crystal	symmetry	system	method	remark	result
amorphous In2O3	-	O atom (bonded to 3 In at 2.03 to 2.06 Å), defect-free, quenched sample 6	r2SCAN with semicore states	such values missed their lab check; a learned potential made the glass	¹⁷O quadrupole coupling constant (C_Q) 4.62 MHz
ZnO(0001) (wurtzite, hydroxylated, 5.6 bridging OH/nm²)	-	surface O atom (bonded to H and 2 Zn; accepting an H bond from O; 0.2 Å above the adsorbate-free surface's top heavy atom) beside the adsorbed product of the step O-H* + InMe2(dmp) → O-InMe(dmp)* + CH4 (dmp = 3-dimethylaminopropyl), adsorbed at an areal density of 0.92/nm²	r2SCAN ΔSCF on r2SCAN+rVV10 geometries	its lab check passed, but had no case like this; the slab has an unscreened polarization field; the slab's own field lowers the top's lines by roughly 0.2 eV against the substrate's; the product may have lower forms	binding energy E_b of the oxygen 1s level with respect to the vacuum level of the surface without adsorbates (calibrated to one measured line) 534.45 eV; O 1s binding energy shift relative to the substrate peak 1.17 eV; initial-state term of ΔE_B(O 1s) relative to the substrate line 0.22 eV
α-GeSe	Pnma	Mn on Ge's site	r2SCAN+rVV10	this charge state isn't settled	r_min(Mn–Se), charge state q = 0 2.57 Å; off-centre displacement of the Mn atom at charge 0 0.61 Å; r_min(Mn–Se), charge state q = -2 2.56 Å; off-centre displacement of the Mn atom at charge -2 0.74 Å
pristine monoclinic HfO2(001)	-	C atom (bonded to 3 H and C; one of 2 alike) of intact adsorbed AlMe2(OiPr), adsorbed at an areal density of 0.95/nm²	r2SCAN ΔSCF on r2SCAN+rVV10 geometries	not checked against measurements; the surface is metastable, as it has a lower form; at best metastable, as a reacted form is lower; a bond of the surface opens	chemical shift of the C 1s binding energy against C with 3 H and one C as neighbours in the free AlMe2(OiPr) molecule -0.18 eV; initial-state part of the C 1s shift (relative to C bonded to 3 H and C in gaseous AlMe2(OiPr)) 0.78 eV; final-state relaxation contribution to the C 1s core-level shift, referenced to C bonded to 3 H and C in the free AlMe2(OiPr) molecule -0.96 eV
In-Ga-Zn oxide (amorphous, 3:2:1 metal atomic ratio)	-	In atom (neighbours O at 2.07, 2.12, 2.15 and 2.20 Å; nearest metal Ga at 2.94 Å; 1.98 Å from the defect) with the most spin in its sphere at an O vacancy with one H 2.8 Å away (charge 0; as H on metal; the missing O was bonded to 1 In, 1 Ga and 2 Zn; the metals nearest to the vacant site are Ga at 2.0 Å, In at 2.0 Å, Zn at 2.2 Å, Zn at 2.5 Å and In at 3.6 Å)	HSE06 on r2SCAN geometries	not checked against measurements; a learned potential made the glass; it may ionize in a larger cell; this method's Ga and In couplings were 30 to 70% too small in two measured radicals; the isotropic part lacks core polarization; this form is never the stable one in HSE06	¹¹⁵In isotropic hyperfine coupling constant 2220 MHz; ¹¹⁵In hyperfine interaction along the principal axis of weakest coupling 2160 MHz; A_mid(¹¹⁵In) (hyperfine principal value of intermediate magnitude) 2165 MHz; largest-magnitude principal value of the ¹¹⁵In hyperfine tensor 2337 MHz
decomposition of adsorbed SiI3N(C(CH3)(NCH3))(CH3) to adsorbed N,N'-dimethylacetamidinate and adsorbed SiI3 over the Co/Si-terminated (110) surface of CoSi2	-	Me-amd: N,N'-dimethylacetamidinate	rev-vdW-DF2	the saddle is mainly another motion than the bond's breaking; further bonds break past the saddle	d_TS(N-Si), breaking bond 1.76 Å; rigid-slab imaginary frequency at the first-order saddle point, given as a positive number 53 1/cm; net atomic Bader charges summed over the adsorbate in the transition state -0.11 e; ZPE(TS) − ZPE(reactant state) 0.03 eV
oxygen vacancy in amorphous In–Mg–Zn–O (In:Mg:Zn = 3:1:2)	-	site-averaged	r2SCAN	a learned potential made the glass; not checked against measurements; the RPA puts such levels lower in energy; leaves out sites that trap nothing, so probably too deep for the whole film; some of its traps are shallow in r2SCAN, and may ionise in a larger cell	trap depth E_c − E_t (+2/0) -0.53 eV; energy separation E_C − E_T for the +2/0 transition, each charge state having made any downhill hop -0.65 eV; (+2/0) level depth below E_C, both charge states fixed at one site -0.31 eV
Na2Si2O5 in the amorphous state	-	reaction Na-O + HF → Na-F + H-O of one molecule with one Na-O bond, at one 2.55 Å bond picked for a low transition state, with the attacked Na bonded to 5 O, and the leaving O to 1 Si and 3 Na at angles of 84°, 89° and 161° to the bond, in the product	r2SCAN+rVV10	a learned potential made the glass; other bonds change too; the molecule falls apart with no barrier; the attacked bond doesn't fully break	QTAIM charge of the attacked Na center 0.88 e; Bader charge on the leaving O atom -1.53 e; partial charge (Bader) on the molecule's F -0.85 e; partial charge (Bader) on the transferred H 0.69 e
isolated Rh adatom on Al(111) at an A step (square microfacet)	-	-	RPBE	the same calculation in r2SCAN+rVV10 missed its lab check on barriers; the adatom is metastable, as it's lower once it enters or rearranges the surface; it may sink or react before it hops	hopping activation energy on the upper side of the step, on the terrace 0.151 eV; activation energy for adatom hopping along the foot of the step 0.671 eV
a-InGaZnO4 at a low density of 5.24 g/cm³	-	O atom (bonded to 2 In and 2 Zn; 3.53 Å from the defect) at an O vacancy with one H 2.3 Å away (charge +1; as H on metal; the missing O was bonded to 1 In, 1 Ga and 1 Zn; the metals nearest to the vacant site are In at 2.1 Å, Zn at 2.4 Å, Ga at 3.3 Å, In at 3.5 Å and Zn at 3.7 Å)	r2SCAN	such values missed their lab check; a learned potential made the glass; includes a lasting rearrangement of the glass	¹⁷O quadrupole coupling constant (C_Q) -1.75 MHz; quadrupole asymmetry parameter η 0.56
zinc-blende CdTe	F-43m	Ni on Cd's site, net spin 2 μB at charge 0 and 1 μB at charge -1	HSE06	from an extrapolated curve; such barriers missed their lab check, and real ones can be far lower	classical barrier to hole trapping by the defect in charge state -1, from configuration-coordinate curves 1.31 eV
water attack on cluster-modeled SiGe (Si(OH)2F-GeH3) with Si-Ge bond rupture in aqueous solution	-	microsolvated by 3 additional waters, in pure water, associative channel	PBE0-D3(BJ)/SMD//B3LYP-D4	this method missed its lab check; the change with temperature is unreliable; ωB97M-V's barriers for Ge and SiGe are far above those from measured etch rates	per-bond log10 TST rate (rate in s⁻¹) in water alone at T = 80 °C 1.3; per-bond log10 TST rate (rate in s⁻¹) in water alone at T = 160 °C 1.8
In-Ga-Zn oxide (amorphous, 4:1:1 metal atomic ratio)	-	In atom (bonded to 7 O; 3.80 Å from the defect) at interstitial H (charge -1; as H on metal; nearest metals Zn at 1.8 Å, In at 1.8 Å, Zn at 3.2 Å, Ga at 3.4 Å and Ga at 3.7 Å)	r2SCAN	such values missed their lab check, which had only other elements; a learned potential made the glass; usually not the lowest form at this charge; includes a lasting rearrangement of the glass	nuclear quadrupole interaction constant C_Q(¹¹⁵In) -242 MHz; quadrupole asymmetry parameter η 0.49
In-Ga-Zn oxide (amorphous, 1:4:1 metal atomic ratio)	-	O atom (bonded to 1 In and 3 Zn; 3.62 Å from the defect) at interstitial H (charge -1; as H on metal; nearest metals Ga at 1.6 Å, Zn at 2.4 Å, Ga at 2.8 Å, Zn at 2.9 Å and Ga at 3.0 Å)	r2SCAN	such values missed their lab check; a learned potential made the glass; usually not the lowest form at this charge	¹⁷O quadrupole coupling constant (C_Q) 2.17 MHz; quadrupole asymmetry parameter η 0.62
AlP (F-43m) with Se on 1.56% of the P sites (3.8×10²⁰ cm⁻³)	-	periodic array of neutral dopants, at the undoped r2SCAN lattice, no spin-orbit coupling	LAK on r2SCAN geometries	not checked against measurements	calculated undoped host band gap 2.399 eV
Zn_5/SiO2(101) (α-cristobalite, 2.4 OSiMe3 nm⁻², 2.4 OH nm⁻²)	-	most stable cluster geometry obtained, surface reaction not included	rev-vdW-DF2	the same calculation in r2SCAN+rVV10 missed its lab check; an atom lies within the surface	E/atom above the bulk metal 0.84 eV; average binding energy per atom of the supported cluster, free-atom reference (positive = bound) 0.26 eV; E_frag (3 + 2 atoms, fragments adsorbed) 0.47 eV
amorphous HfO2 film with Ti3AlC(001) top and bottom electrodes	-	O vacancy (3.8 Å into the amorphous HfO2 from the electrode's outer plane; nearest its centre are Hf at 2.0 Å, Hf at 2.0 Å and Hf at 2.4 Å) in a stack	PBEsol on r2SCAN geometries	atoms' shifts narrowly missed their lab check; one small model of the interface; the stack's own moments are left out	defect-induced Hf 4f XPS binding energy shift in the initial-state approximation for the one atom of the lower-valued of 2 types located 2.0 Å from the center of the defect -0.17 eV; initial-state ΔBE(Hf 4f) due to the defect (single atom, higher ΔBE of 2 site types 2.0 Å from defect center) 0.12 eV; change in initial-state Hf 4f binding energy caused by the defect at one atom 2.4 Å from its centre -0.22 eV; change in initial-state Hf 4f binding energy caused by the defect at one atom 2.5 Å from its centre -0.20 eV; average initial-state O 1s BE shift due to the defect for 2 atoms 2.5 Å from its center 0.05 eV; change in initial-state O 1s binding energy caused by the defect at one atom 2.6 Å from its centre 0.08 eV
reaction TaI5* → TaI4* + I* on Al-terminated Al3Ta(110) precovered with 7.2 CH3 per nm²	-	cell cross-section 1.4 nm^2	RPBE//rev-vdW-DF2	the layer has a lower arrangement that the search missed; the layer rearranges into a higher form than its reference, and a lower one may exist; any barrier to entering the layer is left out; only an estimate, as no saddle converged	apparent activation barrier, referenced to the gas-phase reactant 1.03 eV
surface reaction O2(ad) → 2 O(ad) on Ir(111) with coadsorbed acetylacetonate (acac) at 3.1 nm⁻²	-	1.61 nm² cell, acac: acetylacetonate	r2SCAN+rVV10//rev-vdW-DF2	the same calculation in rev-vdW-DF2 missed its lab check on clean surfaces' barriers; the layer has a lower arrangement that the search missed; counts from the reactant's rearranged layer; the search may have missed a lower arrangement of the layer; any barrier to entering the layer is left out	apparent activation barrier, referenced to the gas-phase reactant -1.35 eV
SiH3CH3_ad → CH3_ad + SiH3_ad on Br-precovered Mo3Si(110) (Si-term., 7.4 Br_ad/nm²)	-	cell cross-section 1.35 nm^2	r2SCAN+rVV10//rev-vdW-DF2	the same calculation in rev-vdW-DF2 missed its lab check on clean surfaces' barriers; it binds differently on the clean surface	coverage-induced shift of the transition-state energy from its clean-surface value, both relative to the gas phase 1.68 eV
unsupported 6-cation-layer HfO2 (-111) slab cleaved from the monoclinic P21/c phase	-	with 2 H2O taken up on each face, doped with 1 Si for Hf per 44 Å² cell, dopants in the second cation layer	r2SCAN+rVV10	not checked against measurements; sensitive to the arrangement of H; the k-mesh can miss a band edge	ionization energy (IE) on the side nearer the dopant atoms 5.86 eV; ionisation energy of the far face 6.55 eV; dopant-side electron affinity 1.35 eV; electron affinity of the far surface 2.04 eV; calculated band-gap energy (counting any surface states) 4.51 eV
model of the nitrided SiO2–4H-SiC(11-20) interface	-	C atom (bonded to 4 Si at 1.83 to 1.91 Å; 2.2 Å from the defect's centre; 2.2 Å into the 4H-SiC from the interface) at interstitial H (charge -1; 3.7 Å into the 4H-SiC from the interface) in a stack	HSE06 ΔSCF	atoms' shifts narrowly missed their lab check; one small model of the interface	C 1s binding energy shift with respect to the average in the interior of defect-free 4H-SiC -0.69 eV
hexagonal La2O3	P-3m1	lanthanum-site nickel, charge +1, spin 2, about Cs symmetry, nucleus: La with 7 O at 2.32 to 2.68 Å, 5.97 Å from the atom with the most spin	PBEsol on HSE06 geometries	a lower, rearranged state exists	∫(ρ↑ − ρ↓) dV over the atom's Voronoi cell 0.009 electrons
solid Fe(C10H16NO2)(hmds) (C10H16NO2 has SMILES CC([O-])=CC(C)=NCC1CCCO1)	-	P21/c phase, molecular solid, 4 formula units in each primitive cell	r2SCAN-D4//rev-vdW-DF2	the same calculation in rev-vdW-DF2 missed its lab check on differences between like compounds	electronic energy change on sublimation (no vibrational terms) 132.0 kJ/mol; Δ_subH at 298 K (approximated by static Δ_subE − 2RT) 127.0 kJ/mol; D4 London dispersion contribution to the sublimation energy (no vibrations) 85.3 kJ/mol